Computed values

Ti₃Te in Pm-3m was studied in r2SCAN + SOC, where its MAE density equals -0.10 MJ/m³ and its E_MAE equals -0.015 meV per magnetic atom.
Within r2SCAN + SOC, Mn₄CrSe₈ in R-3m is found to have a MAE density of 0.063 MJ/m³, an E_MAE of 0.022 meV per magnetic atom, an anisotropy field B_a of 0.21 T, a hardness parameter κ of 0.37 and a theoretical (BH)_max of 91 kJ/m³.